DFT results

PBEsol run on F3In (R-3c, rhombohedral) finished: B0 = 16 GPa
rVV10 run on Ge2S5TeZr (Cm, monoclinic) finished: B0 = 31 GPa
r2SCAN run on AlGaNP (P-4m2, tetragonal) finished: B0 = 128 GPa
PET-MAD-S 1.6 (machine-learned potential) run on FrLuS2 (P63/mmc, hexagonal) finished: B0 = 44 GPa
PET-OMAD-S (machine-learned potential) run on ordered Zr0.25Ti0.75S2 (R-3m, rhombohedral) finished: B0 = 48 GPa
LDA run on Bi2I2STe (P3m1, trigonal) finished: B0 = 26 GPa
PET-OMat-S (machine-learned potential) run on CdCu2GeS2Se2 (P1, triclinic) finished: B0 = 60 GPa
MACE-MPA-0 (machine-learned potential) run on AgAuC2Ir2Lu4 (I4/mmm, tetragonal) finished: B0 = 135 GPa
PBEsol run on NaICl6 (R-3) finished: B0 = 12 GPa
HSE06 run on Ti4GaIn (P-6m2) finished: B0 = 125 GPa
PBEsol run on C5Sn3Ti2 (R3m, rhombohedral) finished: B0 = 147 GPa
PBEsol run on Al3AsPSb (C2221, orthorhombic) finished: B0 = 69 GPa
HSEsol run on SiTeY2 (P4/mmm, tetragonal) finished: B0 = 73 GPa
SevenNet-0 (machine-learned potential) run on As2Ba3N8O6P4 (P-1, triclinic) finished: B0 = 69 GPa
MACE-MPA-0 (machine-learned potential) run on TaMnRu2 (P4/mmm) finished: B0 = 247 GPa
PET-OMat-S (machine-learned potential) run on AsRuTa (F-43m, cubic) finished: B0 = 178 GPa
SevenNet-l3i5 (machine-learned potential) run on ordered SnS0.6Te0.4 (C2/m, monoclinic) finished: B0 = 48 GPa
PBEsol run on Ba2PtSe (R-3m, rhombohedral) finished: B0 = 42 GPa
SevenNet-l3i5 (machine-learned potential) run on CuGaZr6 (Pm-3, cubic) finished: B0 = 93 GPa
PBEsol run on AuBa2LuO6 (Fm-3m, cubic) finished: B0 = 148 GPa
PET-OMat-S (machine-learned potential) run on Pd4In3GaSn4 (P-43m) finished: B0 = 74 GPa
Stillinger-Weber (force field) run on Cd3Hg3S4Se2 (P3m1, trigonal) finished: B0 = 59 GPa
PET-MAD-S 1.6 (machine-learned potential) run on CuLaScSi2 (I-4m2, tetragonal) finished: B0 = 78 GPa
SevenNet-l3i5 (machine-learned potential) run on HKRb2Te (P4/mmm, tetragonal) finished: B0 = 21 GPa
HSE06 run on NiPt3Al8 (Pm-3m) finished: B0 = 134 GPa
AM05 run on NaPbH (P21/m) finished: B0 = 16 GPa
PBEsol run on Cr3Ge4VZr4 (C2/m, monoclinic) (remark: doubtful) finished: B0 = 145 GPa
PET-OMat-S (machine-learned potential) run on O12V6W (R-3, rhombohedral) finished: B0 = 181 GPa
PET-OMat-S (machine-learned potential) run on AgScSe2 (P3m1, trigonal) finished: B0 = 58 GPa
PBEsol run on Cu2GaAlTe4 (I-4) finished: B0 = 57 GPa
SevenNet-0 (machine-learned potential) run on GeLaPRu2 (I4mm, tetragonal) finished: B0 = 116 GPa
PBEsol run on C2NNb6O3 (Cm, monoclinic) finished: B0 = 269 GPa